Compound; Symmetry; Method; Remark; Net magnetic moment [μB per atom]
BaCu₄Pr₃; #187; r2SCAN+rVV10; 4f moments left out; 0.05
nickelphosphide (trinickel phosphide); -; r²SCAN; -; 0.00
Pb3Cu8ZnO8; C2; r2SCAN+U; -; 0.00
Ir6Pb2Bi3S2; R-3m; r²SCAN; -; 0.00
Nb₃O₂₀V₅; #75; r2SCAN+U; -; 0.00
BaMgPdPtO6; P-31m; r²SCAN; -; 0.00
GeNiO₆Y₂; #14; r2SCAN+U; -; 0.00
Br₃Hf₂IMg₂Te₄; #164; r2SCAN+rVV10; -; 0.00
Bi₃Ir₈S₂Sb₅Se₆; #146; r²SCAN; -; 0.00
Be₇Si₂Ti₃; #8; r²SCAN; -; 0.00
BNH; Cm; r2SCAN+D4; -; 0.00
tolovkite (IrSbS); P213; HSE06; -; 0.00
KLuMg₆S₈; #166; r²SCAN; -; 0.00
CsGaS₄Sn; #13; r2SCAN+rVV10; -; 0.00
Cs₂O₁₁P₄; #18; HSE06; -; 0.00
HfO₅Sc₂; #12; r²SCAN; -; 0.00
β-Ga2O3; C2/m; HSE06; -; 0.00
Sb₃Se₆Y; #31; r²SCAN; -; 0.00
InO₃Sc; #148; r²SCAN; -; 0.00
Ca₃O₂Sn; #194; r²SCAN; -; 0.00
HfNbO₆Sr₂; #12; r²SCAN; the magnetic order is undecided; 0.00
AuGePd₅; #123; r²SCAN; -; 0.00
rock-salt tin monosulfide; -; r²SCAN; -; 0.00
C₃Nb₂Zr; #139; r²SCAN; -; 0.00
BaNb₄O₁₄Ta₃Ti; #26; r²SCAN; -; 0.00
Na2CaMg3Al2S8; P1; r²SCAN; -; 0.00
LiNi4O8; C2/m; r2SCAN+U; -; 0.08
Ca4LaBiTa2O12; P21; r²SCAN; -; 0.00
BaLaMgO₆Ta; #4; r²SCAN; -; 0.00
SnMoO4; I41/a; r²SCAN; -; 0.00
scandium pyrogermanate; #227; r2SCAN+rVV10; -; 0.00
hafnium tungstate; #198; r2SCAN+U; -; 0.00